We ran r²SCAN on YPt2Ga3 (space group P6/mmm) and found that its unscreened plasma energy of free electrons is 5.66 eV, its least unscreened plasma energy over polarisations is 5.51 eV, its lowest plasmon is 15.27 eV, its plasmonic quality −ε1/ε2 at 633 nm is 0.19, its sunlight absorbed by an opaque piece is 39 % and its daylight through a 10 nm film is 37 %.

We ran r²SCAN on Sc5Ni2Te (space group I4/mcm) and found that its electrons per atom (filled shells, Te 5p) is 4.6 and its band centre from the Fermi level (filled shells, Te 5p) is -4.76 eV.

When IrPtSn2 (space group Pmma) is calculated with r²SCAN, the electrons per atom (filled shells, Sn 5p) is 2.5 and the band centre from the Fermi level (filled shells, Sn 5p) is -3.82 eV.

When ScAu2Zn (space group P4/mmm) is calculated with r²SCAN, the interband ε2 (3 eV) is 12 and the interband ε2 (5 eV) is 8.5.

We ran r²SCAN on Sr2NiIr3Ge4 (space group P-4m2) and found that its nearest neighbours (Ir–Ge) is 2.48 Å, its nearest neighbours (Ni–Ge) is 2.48 Å and its nearest neighbours (Sr–Ir) is 3.28 Å.

We ran r²SCAN on Ca2PdPt (space group Fm-3m) and found that its permittivity at 633 nm (ε1) is -14 and its permittivity at 633 nm (ε2) is 12.

When Sr2Ir2Ga (space group C2/c) is calculated with r²SCAN, the states at Fermi level with spin-orbit coupling is 0.55 per eV per atom.

When Zr2Pt2Bi (space group P4/mbm) is calculated with r²SCAN, the states at Fermi level with spin-orbit coupling is 0.50 per eV per atom.